We ran PET-OMAD-S (machine-learned potential) on Ru3Cu (space group P-6m2) and found that its volume is 13 Å³/atom.